SrPdAuSn2(100) (P4/nmm, No. 129), 7.0 Å film / PET-MAD-S 1.6 (machine-learned potential) / γ_surf 0.76 J m-2
CaAl2Te4(100) (P4/nbm, No. 125), 4.0 Å film / PET-OMat-S (machine-learned potential) / γ_surf 0.14 J m-2